Computed values

amorphous SiO2 after drying, with exposed, strained Si and a free OH coverage of 1.4 per nm², reaction B2H6 → B2H5* + H* (in which further bonds part too, opening one of the surface's Si-O bonds), 1.45 nm² cell by r2SCAN+rVV10 (remark: one patch of a glass that a learned potential made; the slab has a lower form) -> d_TS(B–O) of the bond formed in the reaction 1.84 Å, d_TS(H–Si) of the bond formed in the reaction 1.68 Å, B–H separation at the saddle point for the bond that breaks 1.26 Å, O–Si separation at the saddle point for the bond that breaks 1.82 Å, lower bound for the imaginary normal-mode frequency of the first-order saddle point 318 cm⁻¹, ZPE correction to the transition-state energy, relative to the separated reactants 0.02 eV
amorphous In2O3, In atom (bonded to 5 O; to 6 O without the defect; 2.69 Å from the defect) at an O vacancy (charge +2; the missing O was bonded to 3 In; nearest metals In at 2.5 Å, In at 2.7 Å, In at 2.8 Å, In at 2.9 Å and In at 3.6 Å) by r²SCAN (remark: not checked against measurements; a learned potential made the glass; without the cell's charged background, about 0.2 eV higher per unit of positive charge; with the core hole its sign may differ) -> initial-state chemical shift of the In 1s binding energy from its mean in the defect-free film 0.07 eV, initial-state ΔBE(In 1s) vs. the same atom without the defect 0.32 eV
pyridine adsorbed on amorphous InGaZnO4 with 6.9 OH per nm², coverage 0.86 per nm², intact by r2SCAN+rVV10 (remark: one small patch, and a learned potential made the glass; the surface is metastable, as it has a lower form; a bond of the surface opens) -> surface deformation energy 0.56 eV, ΔE_def of the adsorbate 0.02 eV, interaction energy between the deformed adsorbate and the deformed surface -1.66 eV, E_ads,nl (nonlocal dispersion part of the adsorption energy) -0.29 eV
beta-silicon nitride in P6_3/m, Sb substitutional on Si, net spin 0 μB at charge -1 and 1 μB at charge -2 by DD-r2SCAN (remark: it has rearranged away from the named sites; such barriers missed their lab check, and real ones can be far lower) -> classical thermal barrier for electron capture from the 1D configuration-coordinate model, starting charge state -1 0.02 eV, Marcus barrier for electron capture in charge state -1 0.01 eV